crystal & symmetry & system & theory & remark & electron affinity χ [eV] & observed \\
\hline
germanium(IV) oxide & - & (001) thin film, about 7 Å thick & GGA-PBEsol & - & 6.44 & - \\
ScVAs2Br2 & Pm & sheet, 2 layers & rev-vdW-DF2 & doubtful & 5.07 & - \\
ordered Al$_{0.5}$Ga$_{0.5}$N & P3m1 & (11$\bar{2}$0)-oriented surface, 9.4 Å film & GGA-PBE & - & 3.41 & - \\
stannous sulfide & Pnma & (010)-oriented surface, 4.0 Å film & GGA-PBEsol & - & 3.98 & SnS (Pnma): electron affinity = 3.65 eV (single crystal, 300 K, XPS and IPES) \\
Si2GeN4 & P21/m & (010) surface, 4.5 Å film & GGA-PBE & - & 5.31 & - \\
zinc-blende cadmium monosulfide & F$\bar{4}$3m & (110)-oriented surface, 16.5 Å film & WC & - & 4.41 & CdS (P63mc): electron affinity = 4.5 eV (approximate value) \\
Cd1 Sb1 Se3 & - & two-dimensional structure & PBE0@PBE & - & 4.07 & - \\
Nb1 O5 Ta1 & Pmn2$_1$ & (100)-oriented surface, 7.7 Å film & GGA-PBE & - & 4.04 & - \\